DFT results

formula	space group	case	theory	remark	result
antipolar Pbca ZrO$_2$ (011) slab in vacuum (7 cation layers)	-	Miller indices referred to a 10.1 × 5.3 × 5.1 Å cell, clean surface	r2SCAN+rVV10	not checked against measurements	surface stress along the 7.32 Å cell edge (tensile positive) 5.33 N/m; transverse surface stress (90° to the 7.32 Å cell axis, tensile > 0) -0.70 N/m; absolute shear surface stress along the 7.32 Å lattice vector 0.02 N/m
the reaction Al(CH3)2* + RhCl(CO)2* → Al(CH3)2Cl* + Rh(CO)2* on Rh(111)	-	-	optB88-vdW//rev-vdW-DF2	the same calculation in rev-vdW-DF2 missed its lab check	barrier height from the separately adsorbed reactants 0.30 eV
Cl/ML-MoS$_2$ at 11.5 Cl per nm²	-	cell area 1.40 nm²	r2SCAN+rVV10	a rebuilt layer, which a real surface needn't reach; from a provisional projection	average ICOHP of the intact Mo–S back bonds before surface modification (lifted surface Mo bonded to 5 added Cl) -3.46 eV; ⟨ICOHP⟩ of intact Mo–S back bonds after modification (lifted surface Mo carrying 5 added Cl) -3.16 eV
aqueous half-reaction [MoO2(H2O)4]²⁺ + e⁻ ⇌ [MoO(OH)2(H2O)3]⁺	-	-	ωB97M-V/SMD//B3LYP-D4 with no outer waters and a literature proton hydration energy	this method missed its lab check; the method's mean absolute error on like measurements is 0.49 V	standard redox potential (vs. SHE) 1.19 V
an adlayer of NO on Ru/Si-terminated CsCl-type RuSi(110)	-	0.97 nm² cell	rev-vdW-DF2	at best metastable in rev-vdW-DF2; a forced packing, past saturation	work function of the adsorbate-covered surface at 16.5 per nm² 6.45 eV; average Bader charge per adsorbate at a coverage of 16.5 nm⁻² -0.70 e
reaction Sc(CH3C(O)CHC(CH2)O)(acac)2* → Sc(acac)2* + CH3C(O)CHC(CH2)O* on Al/Sc-terminated Al3Sc(111)	-	acac: acetylacetonate	rev-vdW-DF2	this method puts whole depositions too far uphill	reaction energy E$_{rxn}$, non-interacting separate adsorbates 0.14 eV
SiFI2 adsorbed on Co/Si-terminated CoSi(100)	-	-	optB88-vdW//rev-vdW-DF2	the same calculation in rev-vdW-DF2 missed its lab check; some starts fell apart, so it may be short-lived	reaction energy of formation from gaseous HF, SiH$_4$, HI and H$_2$ -5.01 eV
monoclinic HfO$_2$	No. 14	Bi$_\text{Hf}$ defect, N↑ − N↓ equivalent to 0 μB at q = +1 and 1 μB at q = 0	HSE06	one charge is never the lowest (negative U); such energies were too low in their lab check	vertical photoluminescence energy for electron capture at charge +1 2.43 eV; vertical optical ionization energy, electron to the conduction band, initial charge state 0 4.64 eV